DFT results

According to r²SCAN, hexagonal YSc11 (P6/mmm) has an enthalpy of formation of 0.1 eV atom⁻¹. According to r2SCAN+rVV10, rhombohedral NpSnCl6 (R-3) has an enthalpy of formation of -1.8 eV atom⁻¹. According to r²SCAN, tetragonal ThPd2Ge2 (I4/mmm) has a resistivity × MFP, worst axis of 16.6 ×10⁻¹⁶ Ω m². According to r²SCAN, tetragonal CrPd3Pt4 (I4/mmm) has a Drude plasma energy ħΩ_p of 5.15 eV, a Fermi velocity vF (rms) of 3.49 ×10⁵ m/s, an electrical resistivity times electron MFP of 7.93 ×10⁻¹⁶ Ω m², a ħω_p,min of 4.17 eV, a maximum plasma energy ħω_p of 5.58 eV and a ρλ product along the best axis of 7.06 ×10⁻¹⁶ Ω m². According to r2SCAN+rVV10, tetragonal La4Bi2Te (I-42d) has a density of states at the Fermi level of 0.99 per eV per atom. At the r²SCAN level, Rh6In3Sn2B2 (P-62m) shows a CIELAB lightness L* of 75, an a* of 1, a b* of 4 and a C*ab of 4. At the r²SCAN level, orthorhombic BiTaO4 (Pnna) shows a shear modulus μ of 48.7 GPa, a Young's modulus of 126 GPa, a Poisson ratio (ν) of 0.30, a ρ of 9.06 g/cm^3, a bulk modulus under hydrostatic loading of 105 GPa and a universal anisotropy of 0.38. As measured, BiTaO4 (phase not stated) has a density of 9.149 g/cm³ (from XRD lattice parameters). At the r²SCAN level, Th(CO3)2 (C2/c) shows an effective electron mass in the b direction of 6.0 m₀, a conduction-band effective mass 8° off the bc-plane normal of 7.2 m₀ and a me* at 8° from c of 12 m₀. According to r2SCAN+rVV10, monoclinic KCrP2SeS6 (C2) has a magnitude of CQ(Cr) of 3.20 MHz, a Cr NQR frequency ν_NQR (highest line) of 1.60 MHz, an electric field gradient Vzz at P of 2.34 ×10²¹ V/m², an EFG asymmetry parameter η at the P site of 0.39, an electric field gradient Vzz at Se of -46.6 ×10²¹ V/m² and an EFG asymmetry parameter η at the Se site of 0.47. According to r2SCAN+U+rVV10, orthorhombic CuSO4 (Pban) has an average on-site plus induced spin moment μs per Cu of 1 μ_B. At the r²SCAN level, orthorhombic LaAuZn3 (Cmcm) shows an electric field gradient Vzz at La of 3.90 ×10²¹ V/m², an EFG asymmetry parameter η at the La site of 0.93, a magnitude of CQ(La) of 19.4 MHz and a La NQR frequency ν_NQR (highest line) of 3.77 MHz. According to r2SCAN+rVV10 shifted to the HSE06 gap, triclinic C21H44LiN3Si2 (P1) has a direct absorption edge (α = 1 μm⁻¹) of 4.83 eV, a computed blueshift of the absorption onset from the bandgap of 0.07 eV, a direct absorption edge (α = 10 μm⁻¹) of 7.36 eV, an α_dir(589 nm) of 0.00 per μm and a η_max of an ideal 0.5 μm thick solar cell (direct transitions only) of 0.0 %.